Calculated properties

* Ta4SiC3 (No. 221): GGA-PBEsol (remark: doubtful: it includes the strain energy of another functional's geometry) mixing enthalpy with respect to Fm-3m TaC and Fm-3m TaSi 373.6 meV/atom